DFT results

Compound, Space group, Method, Volume [A^3/atom]
In4AsN3, Pm-3m, rev-vdW-DF2, 15.8